{"formula": "monoclinic Ga₂SnO₃", "sg": "P2/m, #10", "xc": "r²SCAN+rVV10", "mean atomic volume [Å^3/atom]": 13.4}
{"formula": "tetragonal gallium orthotantalate", "sg": "I4₁/a, #88", "xc": "DFT (PBEsol)", "mean atomic volume [Å^3/atom]": 9.9}
{"formula": "Ca3O2", "sg": "Cmcm", "xc": "r2SCAN meta-GGA", "mean atomic volume [Å^3/atom]": 20.2}
{"formula": "monoclinic MnSc₂HfSe₆", "sg": "C2/m, #12", "xc": "r²SCAN+rVV10", "mean atomic volume [Å^3/atom]": 23.6}
{"formula": "cubic Th₂SbTe", "sg": "Fm3̄m, #225", "xc": "r²SCAN+rVV10", "mean atomic volume [Å^3/atom]": 28.4}
{"formula": "Y3MnO6", "sg": "P2/c", "xc": "r²SCAN+U", "mean atomic volume [Å^3/atom]": 13.1}
{"formula": "BaGa2GeSe6", "sg": "P32", "case": "no spin", "xc": "r2SCAN meta-GGA", "mean atomic volume [Å^3/atom]": 27.4}
{"formula": "tetragonal MgTa₂Mn", "sg": "P4/mmm, #123", "xc": "r2SCAN meta-GGA", "mean atomic volume [Å^3/atom]": 17.6}
{"formula": "cubic Sr₂FeRuO₆", "sg": "Fm3̄m, #225", "xc": "r2SCAN meta-GGA", "mean atomic volume [Å^3/atom]": 12.1}
{"formula": "triclinic Cu₅Te₂F", "sg": "P1̄, #2", "xc": "r²SCAN+rVV10", "mean atomic volume [Å^3/atom]": 17.4}
{"formula": "trigonal FeSeF₇", "sg": "P3̄m1, #164", "xc": "r²SCAN+U+rVV10", "mean atomic volume [Å^3/atom]": 14.9}
{"formula": "SrPtSe2", "sg": "C2/m", "xc": "r2SCAN meta-GGA", "mean atomic volume [Å^3/atom]": 26.5}